First-principles data

compound	space group	theory	thin-film extinction coefficient (k) at λ = 365 nm	film refractive index at 365 nm
tungsten osmium nitride W<sub>2</sub>OsN	P-6m2, hexagonal	r2SCAN, with independent particles	2.85	4.53
monoclinic arsenic selenide	P2<sub>1</sub>/c, monoclinic	r2SCAN+rVV10 with the gap of HSE06, with independent particles	1.31	3.99
TaW<sub>2</sub>GeSi<sub>5</sub>	P4/nmm, tetragonal	r2SCAN, with independent particles	2.48	4.06
titanium molybdenum nitride TiMo<sub>3</sub>N<sub>4</sub>	P-6m2, hexagonal	r2SCAN, with independent particles	2.48	3.99
iron rhodium oxide FeRh<sub>15</sub>O<sub>24</sub>	P1, triclinic	r2SCAN+U with the gap of HSE06, with independent particles	1.84	4.19
Ta8WRe3Au12	Pm	r2SCAN, with independent particles	2.59	2.53
intermetallic ScTaOs<sub>2</sub>	Fm-3m, cubic	r2SCAN, with independent particles	3.60	3.78
TiNi2Zn	Fm-3m	r2SCAN, with independent particles	3.61	2.98
MoTeSe	R3m, rhombohedral	r2SCAN with the gap of HSE06, with independent particles	2.34	3.83
TaNi2Te2	Pnma	r2SCAN, with independent particles	2.42	2.88
nickel palladium oxide NiPd<sub>4</sub>O<sub>5</sub>	P4<sub>2</sub>/m, tetragonal	r2SCAN+U with the gap of HSE06, with independent particles	1.28	3.36
rhodium silver phosphide Rh<sub>4</sub>AgP<sub>12</sub>	Im-3, cubic	r2SCAN+rVV10, with independent particles	2.61	4.40
LiCaTiTaO6	P21	r2SCAN with the gap of HSE06, with independent particles	0.00	2.28
rock-salt MnN	Fm-3m	r2SCAN, with independent particles	1.89	1.89
bismuth tin sulfide Bi<sub>2</sub>SnS<sub>4</sub>	R-3m, rhombohedral	r2SCAN with the gap of HSE06, with independent particles	3.23	4.06
strontium gold germanide Sr<sub>2</sub>AuGe<sub>3</sub>	P6/mmm, hexagonal	r2SCAN, with independent particles	2.30	2.67